Relaxed structures from a DFT study of TiAl (P4/mmm); L10 structure, in shear on (110) along [1-10]

They can include metastable forms, forms that only their symmetry keeps from distorting, and reference structures, such as a clean host or a free molecule. Many lattices were held, and may come from another functional.

The crystal (TiAl), relaxed in r2SCAN with its shear strain held at 1.4% and its other strains free:
{"group": "Cmmm", "cell": {"a": 3.947, "b": 4.003, "c": 4.063}, "sites": [["Al", "2c", 0, 0.5, 0.5], ["Ti", "2a", 0, 0, 0]]}

The crystal (TiAl), relaxed in r2SCAN with its shear strain held at 3.5% and its other strains free:
{"group": "P2/m", "cell": {"a": 2.808, "b": 4.071, "c": 2.81, "beta": 92.01}, "sites": [["Al", "1h", 0.5, 0.5, 0.5], ["Ti", "1a", 0, 0, 0]]}

The crystal (TiAl), relaxed in r2SCAN with its shear strain held at 7% and its other strains free:
{"group": "P2/m", "cell": {"a": 2.798, "b": 4.097, "c": 2.806, "beta": 94.02}, "sites": [["Al", "1h", 0.5, 0.5, 0.5], ["Ti", "1a", 0, 0, 0]]}

The crystal (TiAl), relaxed in r2SCAN with its shear strain held at 10.5% and its other strains free:
{"group": "P2/m", "cell": {"a": 2.788, "b": 4.128, "c": 2.805, "beta": 96.04}, "sites": [["Al", "1h", 0.5, 0.5, 0.5], ["Ti", "1a", 0, 0, 0]]}

The crystal (TiAl), relaxed in r2SCAN with its shear strain held at 14% and its other strains free:
{"group": "P2/m", "cell": {"a": 2.776, "b": 4.165, "c": 2.806, "beta": 98.06}, "sites": [["Al", "1h", 0.5, 0.5, 0.5], ["Ti", "1a", 0, 0, 0]]}

The crystal (TiAl), relaxed in r2SCAN with its shear strain held at 17.5% and its other strains free:
{"group": "P2/m", "cell": {"a": 2.762, "b": 4.212, "c": 2.807, "beta": 100.09}, "sites": [["Al", "1h", 0.5, 0.5, 0.5], ["Ti", "1a", 0, 0, 0]]}

The crystal (TiAl), relaxed in r2SCAN with its shear strain held at 21% and its other strains free:
{"group": "P2/m", "cell": {"a": 2.748, "b": 4.267, "c": 2.807, "beta": 102.14}, "sites": [["Al", "1h", 0.5, 0.5, 0.5], ["Ti", "1a", 0, 0, 0]]}

The crystal (TiAl), relaxed in r2SCAN with its shear strain held at 24.5% and its other strains free:
{"group": "P2/m", "cell": {"a": 2.736, "b": 4.335, "c": 2.803, "beta": 104.22}, "sites": [["Al", "1h", 0.5, 0.5, 0.5], ["Ti", "1a", 0, 0, 0]]}

The crystal (TiAl), relaxed in r2SCAN with its shear strain held at 28% and its other strains free:
{"group": "P2/m", "cell": {"a": 2.729, "b": 4.434, "c": 2.78, "beta": 106.44}, "sites": [["Al", "1h", 0.5, 0.5, 0.5], ["Ti", "1a", 0, 0, 0]]}

The crystal (TiAl), relaxed in r2SCAN with its shear strain held at 22.54% and its other strains free:
{"group": "P2/m", "cell": {"a": 2.743, "b": 4.295, "c": 2.806, "beta": 103.05}, "sites": [["Al", "1h", 0.5, 0.5, 0.5], ["Ti", "1a", 0, 0, 0]]}

The crystal (TiAl), relaxed in PBEsol with its shear strain held at 1.4% and its other strains free:
{"group": "Cmmm", "cell": {"a": 3.926, "b": 3.982, "c": 4.041}, "sites": [["Al", "2c", 0, 0.5, 0.5], ["Ti", "2a", 0, 0, 0]]}

The crystal (TiAl), relaxed in PBEsol with its shear strain held at 3.5% and its other strains free:
{"group": "P2/m", "cell": {"a": 2.791, "b": 4.053, "c": 2.793, "beta": 92.01}, "sites": [["Al", "1h", 0.5, 0.5, 0.5], ["Ti", "1a", 0, 0, 0]]}

The crystal (TiAl), relaxed in PBEsol with its shear strain held at 7% and its other strains free:
{"group": "P2/m", "cell": {"a": 2.783, "b": 4.078, "c": 2.79, "beta": 94.02}, "sites": [["Al", "1h", 0.5, 0.5, 0.5], ["Ti", "1a", 0, 0, 0]]}

The crystal (TiAl), relaxed in PBEsol with its shear strain held at 10.5% and its other strains free:
{"group": "P2/m", "cell": {"a": 2.773, "b": 4.108, "c": 2.79, "beta": 96.04}, "sites": [["Al", "1h", 0.5, 0.5, 0.5], ["Ti", "1a", 0, 0, 0]]}

The crystal (TiAl), relaxed in PBEsol with its shear strain held at 14% and its other strains free:
{"group": "P2/m", "cell": {"a": 2.761, "b": 4.145, "c": 2.791, "beta": 98.06}, "sites": [["Al", "1h", 0.5, 0.5, 0.5], ["Ti", "1a", 0, 0, 0]]}

The crystal (TiAl), relaxed in PBEsol with its shear strain held at 17.5% and its other strains free:
{"group": "P2/m", "cell": {"a": 2.748, "b": 4.192, "c": 2.793, "beta": 100.09}, "sites": [["Al", "1h", 0.5, 0.5, 0.5], ["Ti", "1a", 0, 0, 0]]}

The crystal (TiAl), relaxed in PBEsol with its shear strain held at 21% and its other strains free:
{"group": "P2/m", "cell": {"a": 2.734, "b": 4.248, "c": 2.793, "beta": 102.14}, "sites": [["Al", "1h", 0.5, 0.5, 0.5], ["Ti", "1a", 0, 0, 0]]}

The crystal (TiAl), relaxed in PBEsol with its shear strain held at 24.5% and its other strains free:
{"group": "P2/m", "cell": {"a": 2.722, "b": 4.318, "c": 2.788, "beta": 104.23}, "sites": [["Al", "1h", 0.5, 0.5, 0.5], ["Ti", "1a", 0, 0, 0]]}

The crystal (TiAl), relaxed in PBEsol with its shear strain held at 28% and its other strains free:
{"group": "P2/m", "cell": {"a": 2.717, "b": 4.409, "c": 2.77, "beta": 106.42}, "sites": [["Al", "1h", 0.5, 0.5, 0.5], ["Ti", "1a", 0, 0, 0]]}

The crystal (TiAl), relaxed in PBEsol with its shear strain held at 22.4% and its other strains free:
{"group": "P2/m", "cell": {"a": 2.729, "b": 4.275, "c": 2.792, "beta": 102.97}, "sites": [["Al", "1h", 0.5, 0.5, 0.5], ["Ti", "1a", 0, 0, 0]]}

The crystal (TiAl), relaxed in RPBE with its shear strain held at 1.4% and its other strains free:
{"group": "Cmmm", "cell": {"a": 3.995, "b": 4.051, "c": 4.105}, "sites": [["Al", "2c", 0, 0.5, 0.5], ["Ti", "2a", 0, 0, 0]]}

The crystal (TiAl), relaxed in RPBE with its shear strain held at 3.5% and its other strains free:
{"group": "P2/m", "cell": {"a": 2.841, "b": 4.115, "c": 2.843, "beta": 92.01}, "sites": [["Al", "1h", 0.5, 0.5, 0.5], ["Ti", "1a", 0, 0, 0]]}

The crystal (TiAl), relaxed in RPBE with its shear strain held at 7% and its other strains free:
{"group": "P2/m", "cell": {"a": 2.832, "b": 4.14, "c": 2.84, "beta": 94.02}, "sites": [["Al", "1h", 0.5, 0.5, 0.5], ["Ti", "1a", 0, 0, 0]]}

The crystal (TiAl), relaxed in RPBE with its shear strain held at 10.5% and its other strains free:
{"group": "P2/m", "cell": {"a": 2.822, "b": 4.17, "c": 2.84, "beta": 96.04}, "sites": [["Al", "1h", 0.5, 0.5, 0.5], ["Ti", "1a", 0, 0, 0]]}

The crystal (TiAl), relaxed in RPBE with its shear strain held at 14% and its other strains free:
{"group": "P2/m", "cell": {"a": 2.811, "b": 4.206, "c": 2.842, "beta": 98.06}, "sites": [["Al", "1h", 0.5, 0.5, 0.5], ["Ti", "1a", 0, 0, 0]]}

The crystal (TiAl), relaxed in RPBE with its shear strain held at 17.5% and its other strains free:
{"group": "P2/m", "cell": {"a": 2.798, "b": 4.252, "c": 2.844, "beta": 100.08}, "sites": [["Al", "1h", 0.5, 0.5, 0.5], ["Ti", "1a", 0, 0, 0]]}

The crystal (TiAl), relaxed in RPBE with its shear strain held at 21% and its other strains free:
{"group": "P2/m", "cell": {"a": 2.785, "b": 4.307, "c": 2.845, "beta": 102.12}, "sites": [["Al", "1h", 0.5, 0.5, 0.5], ["Ti", "1a", 0, 0, 0]]}

The crystal (TiAl), relaxed in RPBE with its shear strain held at 24.5% and its other strains free:
{"group": "P2/m", "cell": {"a": 2.775, "b": 4.373, "c": 2.842, "beta": 104.2}, "sites": [["Al", "1h", 0.5, 0.5, 0.5], ["Ti", "1a", 0, 0, 0]]}

The crystal (TiAl), relaxed in RPBE with its shear strain held at 28% and its other strains free:
{"group": "P2/m", "cell": {"a": 2.771, "b": 4.464, "c": 2.824, "beta": 106.39}, "sites": [["Al", "1h", 0.5, 0.5, 0.5], ["Ti", "1a", 0, 0, 0]]}

The crystal (TiAl), relaxed in RPBE with its shear strain held at 22.12% and its other strains free:
{"group": "P2/m", "cell": {"a": 2.781, "b": 4.327, "c": 2.845, "beta": 102.78}, "sites": [["Al", "1h", 0.5, 0.5, 0.5], ["Ti", "1a", 0, 0, 0]]}
